Simulation summary

When the (11$\bar{2}$0) facet of Li$_{2}$FCl (P3m1, no. 156) (14.2 Å film) is calculated with PBE, the surface energy is -0.07 J m-2.

When the (010) surface of In3Sn (Cm) (8.3 Å film) is calculated with PBEsol, the surface energy is 0.26 J m-2.

We ran LDA on the (001) facet of CoNiGeSi (P2$_{1}$, no. 4) (9.2 Å film) (remark: doubtful: it includes the strain energy of another functional's geometry) and found that its surface energy is 1.55 J m-2.

We ran PBE on the (010) facet of ordered Ta$_{0.5}$Nb$_{0.5}$P$_{2}$ (Cm, no. 8) (8.2 Å film) and found that its surface energy is 1.86 J m-2.

We ran PBEsol on the (110) surface of GeSiO4 (C2221) (10.0 Å film) and found that its surface energy is 1.04 J m-2.

We ran PBE on the (11$\bar{2}$0) facet of RuWN$_{2}$ (P3m1, no. 156) (7.1 Å film) (remark: doubtful: it includes the strain energy of another functional's geometry) and found that its surface energy is 1.27 J m-2.

We ran r²SCAN on the (010) facet of CuAl$_{3}$ (R$\bar{3}$m, no. 166) (7.0 Å film) (remark: doubtful: it includes the strain energy of another functional's geometry) and found that its surface energy is 1.09 J m-2.

We ran PBE on the (100) surface of Cu3Al4 (C2/m) (8.8 Å film) and found that its surface energy is 1.02 J m-2.

We ran PBEsol on the (11$\bar{2}$0) facet of TaSi$_{3}$C$_{2}$Ge$_{2}$ (P3m1, no. 156) (5.1 Å film) and found that its surface energy is 0.99 J m-2.

When the (11-20) surface of Rb2PtC2 (P-3m1) (5.5 Å film) is calculated with r²SCAN, the surface energy is 0.27 J m-2.

When the (001) facet of galena (lead sulfide) (Fm$\bar{3}$m, no. 225) (6.0 Å film) is calculated with WC (remark: doubtful: it includes the strain energy of another functional's geometry), the surface energy is 0.24 J m-2.

We ran MACE-MPA-0 (machine-learned potential) on the (100) facet of BSbO$_{4}$ (I$\bar{4}$, no. 82) (7.2 Å film) and found that its surface energy is 1.08 J m-2.

When the (100) facet of ordered Cd$_{0.2}$Hg$_{0.8}$S (I$\bar{4}$m2, no. 119) (6.4 Å film) is calculated with PBE, the surface energy is 0.23 J m-2.

When the (110) facet of AlCu (P4/mmm, no. 123) (4.0 Å film) is calculated with r²SCAN (remark: doubtful: it includes the strain energy of another functional's geometry), the surface energy is 1.35 J m-2.

When the (0001) facet of ordered W$_{0.25}$Mo$_{0.75}$ (R$\bar{3}$m, no. 166) (4.6 Å film) is calculated with LDA (remark: doubtful: it includes the strain energy of another functional's geometry), the surface energy is 3.67 J m-2.

We ran PET-OMAD-S (machine-learned potential) on the (10$\bar{1}$0) facet of hexagonal sodium bismuthide (P6$_{3}$/mmc, no. 194) (4.7 Å film) and found that its surface energy is 0.46 J m-2.

When the (001) facet of barium disulfide (Cmcm, no. 63) (12.0 Å film) is calculated with PBEsol, the surface energy is 0.37 J m-2.

When the (100) surface of HfTaSi4 (Pmma) (3.6 Å film) is calculated with LDA, the surface energy is 1.86 J m-2.

We ran PET-OMat-S (machine-learned potential) on the (11$\bar{2}$0) facet of dibarium nitride (R$\bar{3}$m, no. 166) (3.9 Å film) and found that its surface energy is 0.11 J m-2.

We ran PBEsol on the (100) surface of Fe2Co (Fmmm) (4.2 Å film) and found that its surface energy is 2.96 J m-2.

When the (110) facet of cubic zinc telluride (6.5 Å film) is calculated with PBE, the surface energy is 0.26 J m-2. Measurements on the (110) surface of ZnTe (F-43m) find a surface energy of 0.56 J/m² ((110) face, fracture energy, fracture experiments).

We ran PET-MAD-S 1.6 (machine-learned potential) on the (010) facet of ordered Sc$_{0.5}$In$_{0.5}$N (C2/m, no. 12) (6.4 Å film) and found that its surface energy is 2.24 J m-2.

When the (010) surface of FeSb2 (Pnnm) (12.9 Å film) is calculated with r²SCAN (remark: doubtful), the surface energy is 1.10 J m-2.

When the (10$\bar{1}$0) facet of cobalt aluminide (R$\bar{3}$m, no. 166) (3.9 Å film) is calculated with PBE (remark: doubtful: it includes the strain energy of another functional's geometry), the surface energy is 1.90 J m-2.